First-principles data

| Formula | Symmetry | Case | Functional | Remark | Result |
|---|---|---|---|---|---|
| gallium monoarsenide (GaAs) | F-43m | Ge_As substitutional defect at a 30° Shockley partial with Ga core, Burgers vector 1/6⟨112⟩, line along ⟨110⟩, glide plane (111), core structure: glide set, with its core atoms paired along the line, one defect per 16.0 Å of line | r²SCAN | this method missed its lab check in Si; includes the potential of a charged line, which depends on the cell | binding energy to the dislocation (positive if they attract, charge -1) 0.06 eV |
| carborundum (SiC) | P63mc | Ge_Si at the C core of the vacancy-type Frank partial, 4H polytype, b = 1/4[0001], line direction ⟨11-20⟩, fault plane (0001), lowest-energy core found, one defect every 12.3 Å along the line | HSE06 on r²SCAN geometries | the same calculation in r2SCAN missed its lab check in Si; the clean core has a lower form, which was corrected for; the core shifts or is rebuilt, so it depends on the defects' spacing | binding energy to the dislocation (positive if they attract, Fermi level 0.74 eV above the valence band) 0.83 eV; binding energy to the dislocation (positive if they attract, Fermi level 2.27 eV above the valence band) 0.33 eV |
| Si | Fd-3m | interstitial Mn at the 90° Shockley partial, Burgers vector 1/6⟨112⟩, line along ⟨110⟩, glide plane (111), core structure: glide set, with the single-period reconstruction, one defect per 15.4 Å of line | dielectric-dependent r²SCAN hybrid on r²SCAN geometries | the same calculation in r2SCAN missed its lab check; the clean core has a lower form, which was corrected for | binding energy to the dislocation (positive if they attract, charge +1) 0.49 eV |